At the LDA+SOC level, SeZr (#187) (at the lattice parameters of ZrTe) shows a calculated energy gap of 0.0 eV.